Calculated properties

CeCu2P2 (P-3m1) / DFT-HSE06 / theoretical minimum direct band gap 1.16 eV / theoretical band gap with SOC 0.85 eV
K3TiBr7 (Cm) / DFT-HSE06 / theoretical minimum direct band gap 2.03 eV / theoretical band gap with SOC 1.97 eV
Ag3AlS3 (P2_1/c) / DFT-HSE06 / theoretical minimum direct band gap 1.80 eV / theoretical band gap with SOC 1.45 eV
NaTlCa2Cl8 (P2/m) / DFT-HSE06 / theoretical minimum direct band gap 3.38 eV / theoretical band gap with SOC 3.27 eV / theoretical lowest direct energy gap with spin–orbit effects 3.37 eV
K5CuSb2 (R-3m) / DFT-HSE06 / theoretical minimum direct band gap 1.66 eV / theoretical band gap with SOC 1.34 eV / theoretical lowest direct energy gap with spin–orbit effects 1.51 eV
Co3MnTe4 (P-43m) / DFT-HSE06 / theoretical minimum direct band gap 1.61 eV
GaRuO4 (P21/c) / DFT-HSE06 / theoretical minimum direct band gap 1.79 eV
SrErInCl6 (P-31c) / DFT-HSE06 (remark: 4f levels left out) / theoretical minimum direct band gap 4.56 eV
TaMoO5 (C2/c) / DFT-HSE06 / theoretical minimum direct band gap 1.55 eV
KBeAcF6 (P2_1/m) / DFT-HSE06 / theoretical minimum direct band gap 9.16 eV / theoretical band gap with SOC 9.03 eV / theoretical lowest direct energy gap with spin–orbit effects 9.03 eV
YSc2In3Se6 (C2/m) / DFT-HSE06 / theoretical minimum direct band gap 1.25 eV / theoretical band gap with SOC 0.71 eV
Sr3CuSb2O9 (C2/m) / DFT-HSE06 / theoretical minimum direct band gap 2.14 eV / theoretical band gap with SOC 2.11 eV
MnSiF6·6H2O (P-3) / DFT-HSE06 / theoretical minimum direct band gap 5.26 eV
CuZn(SeO3)2 (P21/c) / r2SCAN+U / theoretical minimum direct band gap 1.90 eV
BaCaAs2 (P-62m) / DFT-HSE06 / theoretical minimum direct band gap 0.98 eV / theoretical band gap with SOC 0.49 eV
BaBi2F12 (P-1) / DFT-HSE06 / theoretical minimum direct band gap 4.84 eV / theoretical band gap with SOC 4.88 eV / theoretical lowest direct energy gap with spin–orbit effects 4.88 eV